| Compound | Space group | Case | Theory | Result | observed |
|---|---|---|---|---|---|
| Sr2NiCuAs2 | P-6m2 | - | MACE-MPA-0 (machine-learned potential) | K$_{0}$ 60 GPa | - |
| LaWO$_{4}$ | Cmmm | - | GGA-PBEsol | atomic volume 14.3 Å^3/atom | - |
| zinc-blende BeSe | F-43m | - | DD-PBE0 | computed electronic band gap 3.62 eV | band gap 4.0 eV |
| hexagonal Mn$_{3}$Sn | P6$_{3}$/mmc | at p = 2 GPa | r²SCAN | N(E) within ~0.2 eV of E$_{F}$ 0.762 states/eV per atom; spin polarization near E$_{F}$ -49.94 %; Hill-averaged shear modulus G$_{H}$ 59.39 GPa; modulus of elasticity (Hill average) 138.5 GPa; elastic stiffness c11 137.0 GPa; elastic stiffness c12 31.62 GPa | - |